Simulation summary

Formula; Symmetry; Functional; E_f [eV/atom]
WTaSeTe3; Pm; WC; -0.2